DFT results

At the r²SCAN level, the erbium iridium silicide ErIrSi (Pnma) shows an incompressibility of 162 GPa.
According to r²SCAN, the dysprosium ruthenium boride DyRu2B (Pnma) has an incompressibility of 172 GPa.